{"compound": "beta-Ga2O3", "space_group": "C2/m", "system": "P on O's site, on the O site with 3 Ga neighbours at a mean 1.91 Å, net spin 0 μB at charge +1 and 1 μB at charge 0, in a metastable form at charge +1", "method": "DD-r2SCAN + one-dimensional multiphonon theory with HSE06 coupling", "remark": "a lower electronic state was found; one charge is never the lowest (negative U); one vibration describes it poorly; from an extrapolated curve; other routes probably dominate; such values missed their lab check badly, and real capture can be far faster", "electron trapping cross-section at 300 K, direct multiphonon mechanism, trap charge +1 before capture [cm²]": 1.7e-17}
{"compound": "rutile GeO2", "space_group": "P4_2/mnm, no. 136", "system": "Zn interstitial migration, path: the lowest for long-range travel along one line, charge +2", "method": "r²SCAN", "remark": "not checked against measurements", "Em(ΔV/V0 = -1.5%, hydrostatic strain) [eV]": 0.061, "Em(ΔV/V0 = +1.5%, hydrostatic strain) [eV]": 0.052, "activation energy for migration under -2% biaxial strain in the (001) plane [eV]": 0.044, "activation energy for migration under +2% biaxial strain in the (001) plane [eV]": 0.050, "migration energy at -1% strain under uniaxial stress along [100], most favorable orientation [eV]": 0.137, "migration energy at +1% strain under uniaxial stress along [100], most favorable orientation [eV]": 0.137}
{"compound": "diffusion of the pair of substitutional Sb and a vacancy on Si sites along the Σ3 (111)[1-10] symmetric tilt grain boundary in fluorite NiSi2", "method": "PBEsol", "remark": "not checked against measurements", "segregation energy referenced to the identical defect in bulk NiSi2 (negative values favor segregation) [eV]": -0.41}
{"compound": "a-InGaZnO (In:Ga:Zn = 2:3:1)", "system": "O atom (bonded to 2 In and 2 Ga; to 1 In and 2 Ga without the defect; 3.05 Å from the defect) at an O vacancy with one H 3.0 Å away (charge -1; as H on metal; the missing O was bonded to 2 Ga and 1 Zn; the metals nearest to the vacant site are Zn at 1.8 Å, In at 2.0 Å, In at 2.5 Å, Ga at 3.3 Å and Ga at 3.5 Å)", "method": "r²SCAN", "remark": "such values missed their lab check; a learned potential made the glass; metals trap two of the electrons, and in HSE06 such forms are almost never as stable as charge +1; includes a lasting rearrangement of the glass", "¹⁷O QCC (C_Q) [MHz]": -2.50, "η (EFG)": 0.77}
{"compound": "commensurately strained Al0.25Ga0.75N on (0001) GaN", "system": "Ga atom (bonded to 3 N at 1.96 to 2.00 Å; 1.9 Å from the defect's centre; 0.9 Å into the Al0.25Ga0.75N from the interface at the N face (000-1) of GaN) at an N vacancy (charge 0; spin moment 1 μB; 1.6 Å into the Al0.25Ga0.75N from the interface at the N face (000-1) of GaN) in a stack", "method": "PBEsol ΔSCF on HSE06 geometries", "remark": "atoms' shifts narrowly missed their lab check; one small model of the interface; the alloy is an ordered stand-in; the mean of any spin-split line; includes this model's interface dipole", "Ga 2p core-level shift relative to the mean binding energy inside defect-free GaN [eV]": -0.26}
{"compound": "amorphous In-Ga-Zn oxide (In:Ga:Zn = 3:1:1)", "system": "mean spectrum of 8 random O atoms, defect-free, quenched sample 6, 1 eV broadening, energy scale calibrated to ZnO's measured peak", "method": "r2SCAN with a full core hole", "remark": "such values missed their lab check; a learned potential made the glass", "onset energy of the oxygen K-edge NEXAFS spectrum at the 0.25 Mb level [eV]": 531.84, "center of mass of the O K-edge XAS spectrum between 528 and 548 eV [eV]": 538.41, "energy of the 1st of 2 peaks in the oxygen K-edge X-ray absorption spectrum [eV]": 533.8, "position of the 2nd of 2 oxygen K-edge absorption peaks [eV]": 538.3}
{"compound": "gaseous SiF(NH3)", "system": "name: amminefluorosilicon", "method": "binary-encounter-Bethe (BEB) theory on G0W0 levels//ωB97X-D3(BJ)", "remark": "not checked against measurements", "total electron-impact ionization cross section at 50 eV [Å²]": 8.17, "total electron-impact ionization cross section at 70 eV [Å²]": 8.45, "total electron-impact ionization cross section at 100 eV [Å²]": 8.13, "total electron-impact ionization cross section at 200 eV [Å²]": 6.43, "total electron-impact ionization cross section at 500 eV [Å²]": 3.81, "total electron-impact ionization cross section at 1000 eV [Å²]": 2.32}
{"compound": "Co(CO)2* ⟶ Co(CO)* + CO* on Al/Co-terminated CoAl(110) with a prior CO areal density of 6.6 per nm²", "system": "surface cell area 0.91 nm²", "method": "r2SCAN+rVV10//rev-vdW-DF2", "remark": "the same calculation in rev-vdW-DF2 missed its lab check on clean surfaces' barriers; the energy of spin polarization is rev-vdW-DF2's; the slab's lower magnetic state isn't used", "reverse Ea relative to isolated adsorbed products [eV]": 0.82, "change in apparent activation energy relative to the clean surface, both measured from the gas phase [eV]": 1.60}
{"compound": "H_i near the interface of In0.5Ga0.5As grown pseudomorphically on InP(001)", "system": "depth 7.0 Å in InP from interface 1, P-bonded (1) at charge +1, In-bonded (1) at charge -1", "method": "HSE06", "remark": "one site in one model; shallow levels aren't counted; its depth differs with its charge", "equilibrium defect charge state across the full band gap of In0.5Ga0.5As [e]": 1}
{"compound": "first transition state in the aqueous cleavage of the Al-O bond of [Al(OH)3-OSi(OH)3]⁻ (a cluster model of a silicate of Al) by HF2⁻", "system": "3 further explicit waters, etchant at 1 mol/L, a path on which the metal first binds the new group; at this point: Al-F forms and H transfer", "method": "ωB97M-V/SMD//B3LYP-D4", "remark": "continuum solvation is poor at so high a charge", "Al(central)–O(leaving) Wiberg index": 0.54, "IAO-derived charge of the aluminum center [e]": 1.45, "IAO atomic charge on the departing O atom [e]": -1.07, "Wiberg bond index of the forming Al–F bond": 0.22}
{"compound": "wurtzite-type ZnO containing Sc at 12.5% of cation sites and charge-balancing cation vacancies at 6.25% of cation sites", "system": "0 GPa, one Zn39Sc6O48 quasirandom supercell, spatially uniform +P to −P switching through P6_3/mmc", "method": "LDA", "remark": "not checked against measurements", "ferroelectric switching barrier [meV per formula unit]": 53.0, "E_reversed − E_initial (dopants fixed in place) [meV per formula unit]": 14.4}
{"compound": "interstitial hydrogen in amorphous indium gallium zinc oxide (In:Ga:Zn = 2:1:1)", "system": "realization no. 1 of the 171-atom cell", "method": "DD-PBE0 + transition-state theory with r2SCAN prefactors", "remark": "a learned potential made the glass; the activation energy is too high, to judge by measurements", "log10 of the frequency factor D0 for diffusion in cm²/s, charge +1, 100–400 °C": -1.3}